r2SCAN+rVV10 predicts that AmTe2O5Br in I4/mmm has an energy separation to the next valence band of the same spin of 0.15 eV.